Computed values

1. MoSi2 (space group I4/mmm), interstitial P, another low site, P next to 4 Si and 3 Mo, host Si displaced off the lattice sites, 0.73 Å from the nearest ideal Si site: r2SCAN shortest P-Si distance 2.08 Å, shortest P-Mo distance 2.35 Å